Within r2SCAN+rVV10, free-standing defect-free H-phase WSe2 monolayer with one Mn adatom, at 4% biaxial tensile strain (relaxed adsorption geometry) (remark: the spin state depends on the k-mesh) is found to have a Hirshfeld moment of Mn of 5.40 μB and a net spin moment of 5 μB.